harmonic transition-state theory on optB88-vdW//rev-vdW-DF2 run on decomposition of adsorbed Al(CH₃)Cl₂ to adsorbed AlCl₂ and adsorbed CH₃ on the Rh(111) surface (remark: the same calculation in rev-vdW-DF2 missed its lab check on barriers) finished: log10 of the forward rate coefficient in s⁻¹ at 200 °C = 10.8, log10 of the forward rate coefficient in s⁻¹ at 300 °C = 10.9, log10 of the forward rate coefficient in s⁻¹ at 400 °C = 11.0, 300 °C reverse rate constant per site at unit coverages, log10(k/s⁻¹) = 10.8, log10 of the probability of reaction per surface impingement from the gas at 300 °C = 0.0
harmonic transition-state theory on r2SCAN+rVV10//rev-vdW-DF2 run on dissociation step *CCC → *C2 + *C on the (101̄5) facet of Ru (remark: the same calculation in rev-vdW-DF2 missed its lab check on barriers) finished: log10 of the forward rate coefficient in s⁻¹ at 200 °C = 3.9, log10 of the forward rate coefficient in s⁻¹ at 300 °C = 5.5, log10 of the forward rate coefficient in s⁻¹ at 400 °C = 6.6, 300 °C reverse rate constant per site at unit coverages, log10(k/s⁻¹) = -4.5
harmonic transition-state theory on rev-vdW-DF2 run on the reaction SiCl3CH3* → CH3* + SiCl3* on Si-terminated CoSi2(111) (remark: this method missed its lab check on barriers; a structure isn't fully relaxed) finished: log10 of the forward rate coefficient in s⁻¹ at 200 °C = -7.9, log10 of the forward rate coefficient in s⁻¹ at 300 °C = -4.3, log10 of the forward rate coefficient in s⁻¹ at 400 °C = -1.7, 300 °C reverse rate constant per site at unit coverages, log10(k/s⁻¹) = -8.9, log10 of the probability of reaction per surface impingement from the gas at 300 °C = -17.2
harmonic transition-state theory on optB88-vdW//rev-vdW-DF2 run on the reaction MoHO2Cl* → MoO2Cl* + H* on Mo(110) (remark: the same calculation in rev-vdW-DF2 missed its lab check on barriers; the barrier may be too low, as DFT didn't follow the whole path) finished: log10 of the forward rate coefficient in s⁻¹ at 200 °C = 8.2, log10 of the forward rate coefficient in s⁻¹ at 300 °C = 9.0, log10 of the forward rate coefficient in s⁻¹ at 400 °C = 9.5, 300 °C reverse rate constant per site at unit coverages, log10(k/s⁻¹) = 7.2
harmonic transition-state theory on r2SCAN+rVV10//rev-vdW-DF2 run on cyclo[C(CHCH₂)CHCHCHCH]* → cyclo[C(CHCH)CHCHCHCH]* + H* on Ir(211) (remark: the same calculation in rev-vdW-DF2 missed its lab check on barriers) finished: log10 of the forward rate coefficient in s⁻¹ at 200 °C = 7.3, log10 of the forward rate coefficient in s⁻¹ at 300 °C = 8.3, log10 of the forward rate coefficient in s⁻¹ at 400 °C = 9.0, 300 °C reverse rate constant per site at unit coverages, log10(k/s⁻¹) = 7.2
harmonic transition-state theory on optB88-vdW//rev-vdW-DF2 run on the reaction SiClI2* → SiClI* + I* on Si-terminated NiSi2(111) (remark: the same calculation in rev-vdW-DF2 missed its lab check on barriers) finished: log10 of the forward rate coefficient in s⁻¹ at 200 °C = 7.6, log10 of the forward rate coefficient in s⁻¹ at 300 °C = 8.5, log10 of the forward rate coefficient in s⁻¹ at 400 °C = 9.2, 300 °C reverse rate constant per site at unit coverages, log10(k/s⁻¹) = 7.6
harmonic transition-state theory on r2SCAN+rVV10//rev-vdW-DF2 run on elementary step SiH₂I₂* → SiHI₂* + H* on NiSi(111) (Ni/Si termination, Si precoverage 2.6 nm⁻²), cell cross-section 1.16 nm^2 (remark: the same calculation in rev-vdW-DF2 missed its lab check on clean surfaces' barriers; DFT didn't follow the whole path) finished: log10 of the forward rate coefficient in s⁻¹ at 200 °C = 8.1, log10 of the forward rate coefficient in s⁻¹ at 300 °C = 8.8, log10 of the forward rate coefficient in s⁻¹ at 400 °C = 9.2, 300 °C reverse rate constant per site at unit coverages, log10(k/s⁻¹) = 1.4, log10 of the probability of reaction per surface impingement from the gas at 300 °C = -3.1
harmonic transition-state theory on rev-vdW-DF2 run on elementary step CH₃CH* → CH₃* + CH* on Si-terminated PtSi(011) (b < a < c setting) (remark: this method missed its lab check on barriers) finished: log10 of the forward rate coefficient in s⁻¹ at 200 °C = -10.5, log10 of the forward rate coefficient in s⁻¹ at 300 °C = -6.3, log10 of the forward rate coefficient in s⁻¹ at 400 °C = -3.4
harmonic transition-state theory on optB88-vdW//rev-vdW-DF2 run on reaction Cu(P(CH3)3)(acac)* + H* → Cu(P(CH3)3)* + Hacac* on Cu(111), Hacac: acetylacetone (enol), acac: acetylacetonate (remark: the same calculation in rev-vdW-DF2 missed its lab check on barriers; the path may rise further; only an estimate, as no saddle converged) finished: log₁₀(k_1/s⁻¹), forward step, per site with θ = 1 for each adsorbed reactant, T = 200 °C = 4.1, log₁₀(k_1/s⁻¹), forward step, per site with θ = 1 for each adsorbed reactant, T = 300 °C = 5.8, log₁₀(k_1/s⁻¹), forward step, per site with θ = 1 for each adsorbed reactant, T = 400 °C = 7.0, 300 °C reverse rate constant per site at unit coverages, log10(k/s⁻¹) = 7.9
harmonic transition-state theory on r2SCAN+rVV10//rev-vdW-DF2 run on AlH₃* → AlH₂* + H* on W(110) (remark: the same calculation in rev-vdW-DF2 missed its lab check on barriers) finished: log10 of the forward rate coefficient in s⁻¹ at 200 °C = 12.9, log10 of the forward rate coefficient in s⁻¹ at 300 °C = 12.9, log10 of the forward rate coefficient in s⁻¹ at 400 °C = 12.9, 300 °C reverse rate constant per site at unit coverages, log10(k/s⁻¹) = 10.8, log10 of the probability of reaction per surface impingement from the gas at 300 °C = 0.0
harmonic transition-state theory on rev-vdW-DF2 run on breakup of surface-bound NH₃ into surface-bound NH₂ and H fragments on (021)-oriented, Si-terminated C49 TiSi₂ (crystal axes chosen so that a < c < b) (remark: this method missed its lab check on barriers) finished: log10 of the forward rate coefficient in s⁻¹ at 200 °C = 8.2, log10 of the forward rate coefficient in s⁻¹ at 300 °C = 8.9, log10 of the forward rate coefficient in s⁻¹ at 400 °C = 9.5, 300 °C reverse rate constant per site at unit coverages, log10(k/s⁻¹) = -0.9, log10 of the probability of reaction per surface impingement from the gas at 300 °C = -1.2